Computed values

* MnFe$_3$ (space group P$\bar{6}$m2): DFT-r2SCAN 400–700 nm absorption cross section per volume of a sphere in water in the small-particle limit 15 μm²/μm³, 700–1350 nm absorption cross section per volume of a sphere in water in the small-particle limit 6.5 μm²/μm³
* CuMgZn$_2$S$_4$ (space group I$\bar{4}$2m): DFT-r2SCAN per-atom electron population of the occupied Cu(3d) states 9.5, occupied Cu 3d band center relative to the Fermi level -2.08 eV, per-atom electron population of the occupied Zn(3d) states 10, occupied Zn 3d band center relative to the Fermi level -6.31 eV, per-atom electron population of the occupied S(3p) states 5.2, occupied S 3p band center relative to the Fermi level -2.71 eV